- Zn4STe3 (P3m1), Sb substituting for Te (site 2 of 3), 1 in 12: HSE06 theoretical E$_{LUMO}$ − E$_{HOMO}$ 0.000 eV
- V$_{4}$NiGaC$_{2}$ (#187), point defect Sn$_\text{Ga}$, 1 in 4: LDA DOS within ~0.4 eV of E$_{F}$ 0.639 states/eV per atom
- Ta$_{2}$VC$_{2}$ (#166), (11-20) facet, 9.2 Å film: r2SCAN DOS within ~0.2 eV of E$_{F}$ 0.581 states/eV per atom
- Ta$_{2}$VW$_{3}$ (#123), point defect O$_\text{i}^{0}$, 24-atom cell: HSE06 DOS within ~0.4 eV of E$_{F}$ 0.485 states/eV per atom
- Mg5MnS6 (C2/m), Fe substituting for Mn, 1 in 4: r2SCAN length of lattice vector a 6.361 Å, lattice constant b 11.03 Å, c 6.361 Å, average distance from the dopant site to its 6 nearest neighbors 2.566 Å, change in average atomic volume -0.324 %
- MgLa$_{7}$ (#225), point defect V$_\text{Mg}^{0}$, 32-atom cell: rMS-RPBEl DOS within ~0.4 eV of E$_{F}$ 1.414 states/eV per atom
- Au$_{3}$GaSn (#11), (0 1 0) facet, 4.2 Å film: r2SCAN surface formation energy 0.62 J m-2
- MgPdF$_{4}$ (#65), (0 1 0) facet, 10.0 Å film: PBEsol theoretical bandgap energy 0.00 eV